Computed values

r2SCAN run on Y5Ni2Te2 [Cmcm] finished: mass per unit volume = 6.02 g cm⁻³, formation energy with respect to competing phases = 5 meV per atom, cohesive energy E_c = 4.71 eV/atom, density of states at the Fermi level = 0.81 per eV per atom
r2SCAN run on Ag16Cu8NiO4(PO4)7 [P1] finished: mass per unit volume = 6.16 g cm⁻³, cohesive energy E_c = 4.22 eV/atom
r2SCAN run on CsN3O4 [Pca21] finished: mass per unit volume = 3.02 g cm⁻³, formation energy with respect to competing phases = 248 meV per atom, cohesive energy E_c = 3.76 eV/atom; vs experimental value: CsN3O4 (phase not stated): density 3.05 g/cm³
r2SCAN run on CaNi2O3(O2) [Pmmn] finished: mass per unit volume = 3.87 g cm⁻³, formation energy with respect to competing phases = 161 meV per atom, cohesive energy E_c = 4.59 eV/atom
r2SCAN+U+rVV10 run on Ni3(PO4)2·8H2O [C2/m] finished: mass per unit volume = 2.99 g cm⁻³, formation energy with respect to competing phases = -11 meV per atom; vs experimental value: density 2.85 g/cm³ (arupite, calculated from X-ray cell)
r2SCAN run on Cu6ZnGa3 [P2_1/m] finished: mass per unit volume = 8.63 g cm⁻³, formation energy with respect to competing phases = 30 meV per atom, cohesive energy E_c = 3.43 eV/atom, density of states at the Fermi level = 0.25 per eV per atom
r2SCAN run on Cu2CdGeSe3S [Cm] finished: mass per unit volume = 5.43 g cm⁻³, formation energy with respect to competing phases = 9 meV per atom, cohesive energy E_c = 3.35 eV/atom
r2SCAN run on DyRhZn [Pnma] finished: mass per unit volume = 9.93 g cm⁻³, formation energy with respect to competing phases = -24 meV per atom, density of states at the Fermi level = 0.44 per eV per atom
r2SCAN run on NiAl8Si7O28 [P1] finished: mass per unit volume = 3.25 g cm⁻³, formation energy with respect to competing phases = 62 meV per atom, cohesive energy E_c = 6.26 eV/atom
r2SCAN+rVV10 run on Na2Pb3S4 [C2/m] finished: mass per unit volume = 5.44 g cm⁻³, formation energy with respect to competing phases = 40 meV per atom, cohesive energy E_c = 3.48 eV/atom
BEEF-vdW run on Sr3Sn5 [Cmcm] finished: mass per unit volume = 5.41 g cm⁻³, formation energy with respect to competing phases = -8 meV per atom, density of states at the Fermi level = 0.45 per eV per atom
r2SCAN run on Ti4CO [P-3m1] finished: mass per unit volume = 4.81 g cm⁻³, formation energy with respect to competing phases = 81 meV per atom, cohesive energy E_c = 6.17 eV/atom, density of states at the Fermi level = 0.64 per eV per atom